Calculated properties

| Compound | Space group | Case | Method | Result |
|---|---|---|---|---|
| ordered Sn0.2Si0.8C | I-4m2 | - | r2SCAN | lowest optical phonon at the zone centre (negative if imaginary) 145.2 cm⁻¹; mean electronic relative permittivity 7.048; long-wavelength refractive index (mean over directions) 2.655 |
| Hf3CN2 | P-3m1 | +2% uniaxial strain along [0001] | optB88-vdW | density of states within about 0.2 eV of the Fermi level 0.261 states/eV per atom |